r2SCAN gives Sr4SbPBr2 in I-4m2, #119 an ε(0) of 13.3.